crystal, symmetry, case, method, computed band gap [eV]
ordered TaW4.5Mo0.5, -, "(10-10)-cut slab, slab thickness ca. 8 Å, Miller indices {211} in the underlying cubic lattice, Re substitution at the outermost W positions", PBEsol, 0.00
(11-20) rhombohedral Na2ScO6I surface, R-3, 11.0 Å thick layer, r2SCAN+D3(BJ), 1.40
orthorhombic Tl2HgSe2, Pbam, -, HSE06, 1.58
(11-20) rhombohedral Sc2SbS surface, R3m, 9.3 Å thick layer, r2SCAN+SOC, 0.00
triclinic Nb2AgF12, P-1, "two-dimensional (2D) nanosheet, thickness 1 layer", vdW-DF2, 0.00
(100) tetragonal Rb4OBr2 surface, I4/mmm, 10.8 Å thick layer, HSE03, 1.55
orthorhombic AuAg2InSn, Fmm2, -, HSE06, 0.00
(101) tetragonal Mg2NbPd3 surface, P4/mmm, 8.5 Å thick layer, HSE06, 0.00